r2SCAN+rVV10 run on CsCdIn3 (001) (#107) finished: surface formation energy = 0.55 J/m2
Boltzmann equation in r2SCAN+U run on BaCr2(P2O7)2 (#2) finished: relative contribution of phonon coherences to the lattice thermal conductivity at 600 K (BTE, r2SCAN+U) = 18.96 %, r2SCAN+U BTE mode-averaged phonon linewidth normalized by frequency at 600 K = 2.50 %